Simulation summary

crystal	space group	system	functional	remark	result
4H-SiC	-	substitutional sulfur impurity at the silicon site, 4H polytype, charge -1, spin 1/2, on the quasi-cubic site of Si, about Cs symmetry, nucleus: C with 4 Si at 1.88 to 1.89 Å, 2.96 Å from the atom with the most spin, mean of 2 alike	r2SCAN on HSE06 geometries	in a test radical the isotropic part was over 25% off the all-electron value	isotropic ¹³C hyperfine coupling a 20.2 MHz; axial ¹³C hyperfine coupling b (A∥ = a + 2b) 0.29 MHz
a-InGaZnO (In:Ga:Zn = 1:3:2)	-	Zn atom (bonded to 3 O; 3.34 Å from the defect) at an O vacancy (charge +2; the missing O was bonded to 2 In, 1 Ga and 1 Zn; nearest metals Zn at 2.2 Å, In at 2.3 Å, In at 2.3 Å, Ga at 2.9 Å and Ga at 3.2 Å)	r²SCAN	such values missed their lab check; a learned potential made the glass	quadrupole coupling C_Q of ⁶⁷Zn 46.0 MHz; field-gradient asymmetry η 0.84
gas-phase dissociative ionization e⁻ + MgCp(tBu) → MgCp⁺ + tBu + 2 e⁻	-	-	B2GP-PLYP-D3(BJ)//ωB97X-D3(BJ)	not checked against measurements	thermochemical threshold energy at 0 K 8.66 eV
rearranged form of fluorinated wurtzite ZnO(10-10), with F, after adsorbing 1.5 HF per nm²	-	removal of one surface atom as H2O(g), 1.34 nm² cell	HSE06//r2SCAN+rVV10	not checked against measurements; a rebuilt layer, which a real surface needn't reach; an upper bound	removal energy (at the easiest site found, with any ligands taken from the surface) 1.59 eV
half-monolayer (2×1) phase of O in triply coordinated sites on Mo(110)	-	C atom (in C6H14N; bonded to 3 H and C; one of 4 alike) of the adsorbed product of the step SiH3(NiPr2) → SiH3* + NiPr2*, coverage 0.89 per nm²	RPBE ΔSCF on r2SCAN+rVV10 geometries	its lab check passed, but had no case like this; the product may have lower forms	core-level C 1s binding energy (from the Fermi level, calibrated to one measured line) 284.33 eV
Ta	Im-3m	N bound to a monovacancy, vacancies in equilibrium, under 1 bar each of NH3 and H2, if no compound forms	RPBE on rescaled r2SCAN geometries	not checked against measurements; beyond the dilute limit, so only a formal value	log10 of the solubility in N atoms per host atom (800 °C) -1.5
In2O3 (Ia-3) with Zr on 1.56% of the In sites (4.8×10²⁰ cm⁻³)	-	periodic array of neutral dopants, site beside 6 O, at the undoped r2SCAN lattice, site symmetry 2, no spin-orbit coupling	TASK on r2SCAN geometries	not checked against measurements; another form is close in energy, and other methods may prefer it	Fermi level above the conduction band edge 0.744 eV
I adatom on Al-terminated Al₃Ta(110) at an I precoverage of 6.5 nm⁻²	-	1.4 nm² cell	rev-vdW-DF2	this method missed its lab check on clean surfaces; the layer rearranges into a higher form than its reference, and a lower one may exist; an adsorbed state may be short-lived; the layer has a lower arrangement that the search missed	adsorption energy (negative if bound) -1.55 eV; change in adsorption energy from the clean surface (positive if weaker) 1.34 eV
aqueous cleavage of the Si-Si bond of Si(OH)-Si at a corner of a ten-atom cage cut from silicon and capped with H, as on a (111) face (a cluster model of silicon) by F⁻ with NH4⁺	-	3 further explicit waters, etchant at 1 mol/L, its parts already together, associative path	r2SCAN-D4/SMD//B3LYP-D4	this method missed its lab check; no saddle was found, so a constrained structure stands in for it	Gibbs energy of the second transition state relative to the separated reactants (Si-Si breaks, 25 °C) 64.9 kJ/mol
clean Ge(100)-p(2×2) surface with asymmetric dimers	-	surface Ge atom (bonded to 3 Ge, and to N of the adsorbate; 0.7 Å below the adsorbate-free surface's top heavy atom) beside intact adsorbed N2H4, coverage 0.78 per nm²	PBEsol ΔSCF on r2SCAN+rVV10 geometries	a 3p hole stands in for the 3d one	core-level Ge 3d5/2 binding energy (from the vacuum level of the adsorbate-free surface, calibrated to one measured line) 34.15 eV; core-level Ge 3d5/2 binding-energy shift (relative to the substrate's own line) 0.33 eV
(2×2)-O_fcc/Ir(111) at θ_O = 0.25	-	Br atom (bonded to 3 Ir of the surface; Br-surface Ir 2.60 to 2.62 Å) of reacted SiBr4 (split into Br2Si (on Ir and O) and 2 × Br (on Ir)), coverage 0.98 per nm²	RPBE ΔSCF on r2SCAN+rVV10 geometries	its lab check passed, but had no case like this; other products may be lower	core-level Br 3d5/2 binding energy (from the Fermi level, calibrated to one measured line) 69.13 eV
gaseous As(NEt2)2	-	name: bis(diethylamido)arsenic	ωB97M-V//ωB97X-D3(BJ)	not checked against measurements	adiabatic ionization energy 5.67 eV
a single Co adatom on two layers of pseudomorphic Ru on Cu(111)	-	-	transition-state theory on RPBE with PBEsol's prefactor	not checked against measurements; the adatom is partly embedded, or the surface buckles under it; probably depends on the cell's size; the added element's arrangement is assumed; the prefactor is assumed, and may be tenfold off	rate per path of exchange with a surface atom (25 °C) 8.1e-12 s⁻¹; rate per path of exchange with a surface atom (100 °C) 4.5e-07 s⁻¹; rate per path of exchange with a surface atom (250 °C) 0.11 s⁻¹; rate per path of exchange with a surface atom (400 °C) 110 s⁻¹
inward migration of F at the ZrSi₂(021) surface with Si termination	-	axes c < a < b, 1.6 F atoms/nm², from its most stable site on the surface to that up to 2.58 Å deep	r2SCAN+rVV10 + harmonic transition-state theory on rescaled rev-vdW-DF2 geometries and vibrations	not checked against measurements	log10 of the rate constant in s⁻¹ (200 °C) -18.1; log10 of the rate constant in s⁻¹ (300 °C) -12.7; log10 of the rate constant in s⁻¹ (400 °C) -9.0
third transition state in the aqueous oxidation of the Si-Si bond of Si(OH)2-Si on an edge of a ten-atom cage cut from silicon and capped with H, as on a (100) face (a cluster model of silicon) by H2O2 with F⁻	-	3 further explicit waters, etchant at 1 mol/L, its parts already together, multistep oxidation; at this point: Si-O forms, O-O breaks and 2 H transfers	B3LYP-D4/C-PCM	-	Si-Si distance (bond to the leaving group) 4.065 Å; magnitude of the imaginary frequency 514 cm-1
reaction Rh(EtCp)(chd)* → Rh(chd)* + (EtCp)* on Rh(100)	-	chd: 1,3-cyclohexadiene	harmonic transition-state theory on r2SCAN+rVV10//rev-vdW-DF2	the same calculation in rev-vdW-DF2 missed its lab check on barriers; the path may rise further; only an estimate, as no saddle converged	log10 of the forward rate constant in s⁻¹ (200 °C) 10.6; log10 of the forward rate constant in s⁻¹ (300 °C) 10.9; log10 of the forward rate constant in s⁻¹ (400 °C) 11.1; log10 of the backward rate constant in s⁻¹ (300 °C, per site at unit coverages) -16.0; log10 of the reaction probability per collision from the gas (300 °C) 0.0
aqueous cleavage of the Si-Si bond of SiF-Si at a corner of a ten-atom cage cut from silicon and capped with H, as on a (111) face (a cluster model of silicon) by water (helped by NH3)	-	3 further explicit waters, etchant at 1 mol/L, associative path	ωB97M-V/SMD//B3LYP-D4	this method missed its lab check; the change with temperature is unreliable	Gibbs energy barrier at 80 °C (largest rise from the reactants or any minimum reached first) 61.0 kJ/mol; log10 of the Eyring rate per bond in s⁻¹ (80 °C, 1 mol/L of etchant) 3.8
Ru_Si at the (113) twin boundary in C54 TiSi₂	-	one solute atom per 0.72 nm², with a the shortest axis and c the longest	r²SCAN	not checked against measurements; the fracture surfaces are metastable	Rice-Wang change in the work of separation per solute atom (negative if embrittling) (solute at its most stable site on either fracture surface) 0.39 eV; change in the work of separation per area (solute at its most stable site on either fracture surface) 0.09 J/m²; free-surface segregation energy from a substitutional site in bulk TiSi2 (negative if bound) (solute at its most stable site on either fracture surface) -2.05 eV
TaCp(CO)3 adsorbed on N-terminated ε-TaN(10-11)	-	-	rev-vdW-DF2	some starts fell apart, so it may be short-lived	net Bader charge on the adsorbate -3.09 e; work function change on adsorption (one adsorbate per 1.96 nm²) -0.03 eV; highest harmonic wavenumber of the adsorbate 3163 cm-1
bare tetragonal SrTiO3(001), SrO-ended	-	ordered monolayer of the sulfonic acid C6H6O3S (R-SO3H → RSO3* + H*, R = phenyl, H* on a surface anion), 3.3 molecules per nm², 1 per cell	BEEF-vdW on rev-vdW-DF2 geometries	this kind of calculation missed its lab check; such changes were mostly too negative	change in work function on coating (the step in the vacuum level, with no band bending) 1.03 eV
In–P bond cleavage in In(OH)₂(H₂O)-PH₂ (a cluster model of InP) by OH⁻ in aqueous solution	-	6 further explicit waters, etchant at 1 mol/L, hydrolysis	ωB97M-V/SMD//B3LYP-D4	this method missed its lab check; includes the metal's uptake of water; the metal may hold too few waters	electronic energy of the reactant complex relative to the separated reactants -126.9 kJ/mol; electronic energy of the first transition state relative to the separated reactants (In-P breaks) -14.0 kJ/mol; electronic energy of the intermediate relative to the separated reactants (with the bond broken and no new group other than water on the metal) -31.0 kJ/mol; electronic energy of the second transition state relative to the separated reactants (H transfer) -14.6 kJ/mol; electronic energy of the product complex relative to the separated reactants -75.7 kJ/mol
the reaction CH2NC(CH3)NCH* → CHNC(CH3)NCH* + H* on Al/Ru-terminated RuAl(110)	-	-	RPBE//rev-vdW-DF2	not checked against measurements	reaction energy (each species adsorbed separately) -0.29 eV
BAs	F-43m	under a constant hydrostatic pressure of 4 GPa, in shear on (111) along [11-2], other stresses relaxed, stress and strain counted from the hydrostatic state	r²SCAN	not checked against measurements; another distortion may set in much earlier	ideal shear strength (first peak of the true stress) 21.6 GPa; engineering shear strain at the peak stress 49 %
inward diffusion of P at the Si-terminated PtSi(011) surface	-	axes b < a < c, 1.3 P atoms/nm², from its most stable site up to 2.37 Å deep to that 2.37 to 4.73 Å deep	RPBE on rescaled rev-vdW-DF2 geometries	not checked against measurements; metastable, as a structure with a displaced host atom lies over 1 eV lower; the saddle leads to a state with a displaced host atom; not the effective barrier, as the route passes a lower minimum that would trap the atom	energy of the saddle point relative to the starting site (without zero-point energy) 1.69 eV
InGaZnO₄	P2/m	substitutional rhenium impurity at the gallium site, Ga and Zn ordered in rows, charge +1, spin 3/2, about C1 symmetry, nucleus: O with 1 Re at 1.93 Å and 2 Zn at 1.98 to 2.07 Å, 1.93 Å from the atom with the most spin	r2SCAN on HSE06 geometries	-	quadrupole coupling eQVzz/h of ¹⁷O -4.46 MHz; net spin on the atom (in its Voronoi cell) 0.157 electrons
Zn₄SeS₃	P-43m	substitutional niobium impurity at the zinc site, an ordered alloy	HSE06	-	emission width at 300 K (electron capture at charge +2) 0.34 eV
the gas-phase protolysis YCl3 + HI → YCl2I + HCl	-	-	collision-limit rate theory on r2SCAN-D4//ωB97X-D3(BJ)	the same calculation in ωB97M-V missed its lab check on rates; no saddle was found, and the real rate may be far lower	log10 of an upper bound on the rate constant in cm³ molecule⁻¹ s⁻¹ (100 °C, high-pressure limit) -10.5; log10 of an upper bound on the rate constant in cm³ molecule⁻¹ s⁻¹ (200 °C, high-pressure limit) -10.2; log10 of an upper bound on the rate constant in cm³ molecule⁻¹ s⁻¹ (300 °C, high-pressure limit) -10.1; log10 of an upper bound on the rate constant in cm³ molecule⁻¹ s⁻¹ (400 °C, high-pressure limit) -9.9
bare WC(0001), ending in W	-	ordered monolayer of the phosphonic acid C10H6F17O3P (R-PO(OH)2 → RPO3H* + ½ H2, R = 1H,1H,2H,2H-perfluorodecyl), 2.28 molecules per nm², 1 per cell	BEEF-vdW on rev-vdW-DF2 geometries	not checked against measurements	reaction energy per molecule (from the uncoated surface and the gas, negative if favourable) -2.71 eV; work function of the uncoated surface 5.11 eV
C-type Y₂O₃	-	substitutional nitrogen impurity at the oxygen site, net spin 2 μB at charge +3 and 1 μB at charge +2	r²SCAN	it has rearranged away from the named sites; one charge is never the lowest (negative U); the host also self-traps holes; such barriers missed their lab check, and real ones can be far lower	classical capture barrier from the configuration-coordinate curves (hole capture at charge +2) 0.10 eV
Ga dangling bond (backed by three N) after F addition, near the interface of Si₃N₄ on the polar faces of GaN	-	0.6 Å into the GaN from interface 1, the Ga face, (0001), of GaN against Si3N4	HSE06	one site in one model; a metastable level; the glass itself may hold the carrier; a lower structure may be missing; the passivant also bonds to other atoms; the carrier is trapped on other atoms nearby; this method missed its lab check	transition level above valence band of GaN (+1/0) 0.63 eV
nickel interstitial in amorphous LaAlO₃	-	charge +2, mean over cells	PBEsol on r2SCAN geometries	not checked against measurements; a learned potential made the glass; a lower path may be missing	barrier to migrate 10 Å from its lowest site 2.40 eV
AlN	-	substitutional scandium impurity at the aluminum site paired with a missing nitrogen atom, charge 0, spin 1/2, about Cs symmetry, nucleus: N with 4 Al at 1.87 to 1.89 Å, 3.62 Å from the atom with the most spin, mean of 2 alike	HSE06	-	principal ¹⁴N hyperfine value (smallest in size) 17.5 MHz; principal ¹⁴N hyperfine value (middle in size) 17.7 MHz; principal ¹⁴N hyperfine value (largest in size) 24.6 MHz; core-polarization part of the isotropic ¹⁴N hyperfine coupling -1.93 MHz